| Formula | Case | Theory | Remark | Isotropic ¹¹⁵In hyperfine coupling a [MHz] | Axial ¹¹⁵In hyperfine coupling b (A∥ = a + 2b) [MHz] |
|---|---|---|---|---|---|
| bixbyite indium oxide | Mg dopant on an In site next to a Mo dopant on an In site, charge +1, spin 1/2, on the In site with 6 O at a mean 2.18 Å and the In site with 6 O at a mean 2.19 Å, about C1 symmetry, nucleus: In with 6 O at 2.12 to 2.27 Å, 3.4 Å from the atom with the most spin | DD-PBE0 on HSE06 geometries | the isotropic part lacks core polarization | 202 | 4.90 |